{"formula": "HCHO* → HCO* + H* reaction on toluene-precovered (1.1 toluene/nm²) Mo(110)", "case": "supercell area of 1.75 nm²", "xc": "RPBE//rev-vdW-DF2", "remark": "any barrier to entering the layer is left out", "transition-state energy referenced to the vapor-phase reactant [eV]": -1.14}
{"formula": "the reaction CH3CH2I* → CH2CH2I* + H* on Ru(0001) precovered with 1.3 dmpd per nm²", "case": "1.59 nm² cell, dmpd: 2,4-dimethylpentadienyl", "xc": "RPBE//rev-vdW-DF2", "remark": "any barrier to entering the layer is left out; the saddle is mainly another motion than the bond's breaking; a reactant or product has no intact minimum; further bonds break past the saddle", "transition-state energy referenced to the vapor-phase reactant [eV]": 0.00}
{"formula": "reaction Al(EtCp)(CH3)2* → Al(CH3)2* + (EtCp)* on Al/Ru-terminated RuAl(110)", "xc": "optB88-vdW//rev-vdW-DF2", "remark": "the same calculation in rev-vdW-DF2 missed its lab check; further bonds break past the saddle", "transition-state energy referenced to the vapor-phase reactant [eV]": -2.80}
{"formula": "the reaction SiCl4* → SiCl3* + Cl* on Si-terminated NbSi2(10-12) precovered with 9.1 Cl per nm²", "case": "1.53 nm² cell", "xc": "rev-vdW-DF2", "remark": "this method missed its lab check on clean surfaces' barriers; the layer has a lower arrangement that the search missed; the barrier may be too high, as the path starts above the reactants' lowest state; the surface itself rearranges; counts from the reactant's rearranged layer; the top may be too high, as its layer is in a higher form than the reactant's; the search may have missed a lower arrangement of the layer; may include a further rebuilding of the surface; the barrier may be too low, as DFT didn't follow the whole path", "transition-state energy referenced to the vapor-phase reactant [eV]": 1.78}
{"formula": "the reaction H2O* → OH* + H* on Ir(111) precovered with 2.9 CH2CHCH2 per nm²", "case": "1.03 nm² cell", "xc": "RPBE//rev-vdW-DF2", "remark": "any barrier to entering the layer is left out", "transition-state energy referenced to the vapor-phase reactant [eV]": 0.99}
{"formula": "AlI₃* → AlI₂* + I* reaction on dmap-precovered (2.4 dmap/nm²) NiAl(110) with Al/Ni termination", "case": "1.64 nm² cell, dmap: 1-dimethylamino-2-propoxide", "xc": "optB88-vdW//rev-vdW-DF2", "remark": "the same calculation in rev-vdW-DF2 missed its lab check on clean surfaces' barriers; the layer has a lower arrangement that the search missed; the saddle has no imaginary mode on a rigid slab; any barrier to entering the layer is left out", "transition-state energy referenced to the vapor-phase reactant [eV]": -1.32}
{"formula": "the reaction Mo((CH3)3CN)2(N(CH3)2)2* → Mo((CH3)3CN)2(CH3NCH2)(N(CH3)2)* + H* on Si-terminated tetragonal MoSi2(112) precovered with 1.8 (CH3)3CN per nm²", "case": "1.65 nm² cell", "xc": "r2SCAN+rVV10//rev-vdW-DF2", "remark": "the same calculation in rev-vdW-DF2 missed its lab check on clean surfaces' barriers; the barrier may be far too high, as the path may not begin at the reactant's lowest pose; the surface itself rearranges; only an estimate, as no saddle converged", "transition-state energy referenced to the vapor-phase reactant [eV]": -1.24, "coverage-induced shift of the transition-state energy from its clean-surface value, both relative to the gas phase [eV]": 0.75}
{"formula": "reaction Si3H8* → SiH3SiH2* + SiH3* on Ni-terminated δ-Ni2Si(100) (axes b < a < c) precovered with 5.7 CO per nm²", "case": "supercell area of 1.05 nm²", "xc": "optB88-vdW//rev-vdW-DF2", "remark": "the same calculation in rev-vdW-DF2 missed its lab check on clean surfaces' barriers; the barrier may be too high, as the path starts above the reactants' lowest state", "transition-state energy referenced to the vapor-phase reactant [eV]": -0.45}
{"formula": "the reaction AlCl3* → AlCl2* + Cl* on Al/Ir-terminated IrAl(110) precovered with 7.8 Cl per nm²", "case": "1.02 nm² cell", "xc": "rev-vdW-DF2", "remark": "this method missed its lab check on clean surfaces' barriers; the layer rearranges into a higher form than its reference, and a lower one may exist; only an estimate, as no saddle converged", "transition-state energy referenced to the vapor-phase reactant [eV]": 1.22}
{"formula": "the reaction Rh(EtCp)(cod)* → Rh(cyclo[C(CHCH3)CHCHCHCH])(cod)* + H* on Rh(111) precovered with 10.2 H per nm²", "case": "1.57 nm² cell, cod: 1,5-cyclooctadiene", "xc": "rev-vdW-DF2", "remark": "this method missed its lab check on clean surfaces' barriers; any barrier to entering the layer is left out", "transition-state energy referenced to the vapor-phase reactant [eV]": -1.00}
{"formula": "decomposition of chemisorbed or physisorbed SiH₃Cl to surface-bound SiH₂Cl and H on Si/Ti-terminated Ti₅Si₃(0001)", "xc": "RPBE//rev-vdW-DF2", "remark": "the saddle has no imaginary mode on a rigid slab; the program warned about an electronic state; the barrier may be too low, as DFT didn't follow the whole path; it probably has a faster way to split", "transition-state energy referenced to the vapor-phase reactant [eV]": -1.34}
{"formula": "dissociation of adsorbed SiH₂Br₂ to adsorbed SiHBr₂ and H on Sc/Si-terminated ScSi(010) (unit cell with c < a < b)", "xc": "optB88-vdW//rev-vdW-DF2", "remark": "the same calculation in rev-vdW-DF2 missed its lab check; it probably has a faster way to split; further bonds break past the saddle; the top lies below the separated reactants or products", "transition-state energy referenced to the vapor-phase reactant [eV]": -2.70}
{"formula": "SiHCl₃(ad) → SiCl₃(ad) + H(ad) on Ni/Si-terminated NiSi(111) precovered with CH₂CHCH₂ at 1.7 × 10¹⁴ cm⁻²", "case": "supercell area of 1.16 nm²", "xc": "RPBE//rev-vdW-DF2", "remark": "any barrier to entering the layer is left out", "transition-state energy referenced to the vapor-phase reactant [eV]": 0.70}
{"formula": "reaction Co(iPr-dad)2* → Co(CH3CH(CH3)NCHCNCH(CH3)CH3)(iPr-dad)* + H* on Si-terminated CoSi2(111) precovered with 6.1 H per nm²", "case": "1.49 nm² cell, iPr-dad: 1,4-diisopropyl-1,4-diazabutadiene", "xc": "r2SCAN+rVV10//rev-vdW-DF2", "remark": "the same calculation in rev-vdW-DF2 missed its lab check on clean surfaces' barriers; any barrier to entering the layer is left out", "transition-state energy referenced to the vapor-phase reactant [eV]": 0.08}
{"formula": "Si₂H₆* → SiH₃SiH₂* + H* on Ru/Si-terminated RuSi(110) (CsCl-type) with 13.4 O per nm² already adsorbed", "case": "supercell area of 0.97 nm²", "xc": "rev-vdW-DF2", "remark": "this method missed its lab check on clean surfaces' barriers; the layer has a lower arrangement that the search missed; the saddle has no imaginary mode on a rigid slab; the surface itself rearranges; may include a further rebuilding of the surface; any barrier to entering the layer is left out; DFT didn't follow the whole path", "transition-state energy referenced to the vapor-phase reactant [eV]": -0.09}
{"formula": "the reaction MoH2Cp2* → MoH2(Cp)* + (Cp)* on Si-terminated Mo5Si3(110)", "xc": "RPBE//rev-vdW-DF2", "remark": "the saddle has no imaginary mode on a rigid slab; DFT didn't follow the whole path", "transition-state energy referenced to the vapor-phase reactant [eV]": 0.38}
{"formula": "SiH₂I₂(ads) → SiHI₂(ads) + H(ads) on Si-terminated tetragonal WSi₂(112), CO-precovered at 9.6 nm⁻²", "case": "supercell area of 1.24 nm²", "xc": "optB88-vdW//rev-vdW-DF2", "remark": "the same calculation in rev-vdW-DF2 missed its lab check on clean surfaces' barriers; the layer has a lower arrangement that the search missed; the surface itself rearranges; counts from the reactant's rearranged layer; the search may have missed a lower arrangement of the layer; may include a further rebuilding of the surface; the layer is metastable; only an estimate, as no saddle converged; the top lies below the separated reactants or products", "transition-state energy referenced to the vapor-phase reactant [eV]": 0.62}
{"formula": "SiFI₃* → SiI₃* + F* on the Si/Ti-terminated C54-TiSi₂(131) surface (lattice parameters a < b < c)", "xc": "RPBE//rev-vdW-DF2", "remark": "the path may rise further; it probably has a faster way to split; only an estimate, as no saddle converged", "transition-state energy referenced to the vapor-phase reactant [eV]": -0.45}
{"formula": "the reaction Cu(P(CH3)3)(Cp)* → Cu(cyclo[CCHCHCHCH])(P(CH3)3)* + H* on Al-terminated θ-CuAl2(001) precovered with 6.6 CH3 per nm²", "case": "1.83 nm² cell", "xc": "optB88-vdW//rev-vdW-DF2", "remark": "the same calculation in rev-vdW-DF2 missed its lab check on clean surfaces' barriers; the layer rearranges into a higher form than its reference, and a lower one may exist", "transition-state energy referenced to the vapor-phase reactant [eV]": 0.29}
{"formula": "the reaction AlH3(N(CH3)3)* → AlH2(N(CH3)3)* + H* on Al-terminated Al3Ta(110) precovered with 3.6 N(CH3)2 per nm²", "case": "1.4 nm² cell", "xc": "optB88-vdW//rev-vdW-DF2", "remark": "the same calculation in rev-vdW-DF2 missed its lab check on clean surfaces' barriers; the layer rearranges into a higher form than its reference, and a lower one may exist; any barrier to entering the layer is left out; only an estimate, as no saddle converged", "transition-state energy referenced to the vapor-phase reactant [eV]": -0.65}